Calculated properties

ωB97X-D3(BJ) gives gaseous IBr⁺ (doublet, cation of: iodine monobromide) an I-Br internuclear distance of 2.357 Å.